Computed values

Crystal; Space group; System; Method; Remark; Result
NiAs-type BiNi; -; -; GGA-PBEsol; -; V/N 18.9 Å^3/atom
BN; F4̄3m, #216; under uniaxial strain of +3.6% in the [001] direction; GGA-PBE; -; "total energy per atom referenced to zero strain 16.82 meV atom⁻¹; longitudinal stress in uniaxial tension (+) or compression (−) 25.87 GPa"
W₂Mo; Immm, #71; -; GGA-PBEsol; without LO-TO splitting; top zone-centre optical mode 233 cm^-1
NaCl-type SrS; -; (111)-plane biaxial strain: +4.5%; PET-MAD-S 1.6+D3(BJ) (machine-learned potential); -; "total energy per atom referenced to zero strain 30.96 meV atom⁻¹; mean in-plane stress σ_∥ (positive = tensile) 3.857 GPa"